Computed values

Q: What does DFT-HSE06 give for TaHfC2 [P4/nmm, #129] (remark: doubtful: it includes the strain energy of another functional's geometry)?
A: The enthalpy of formation is -0.91 eV/atom.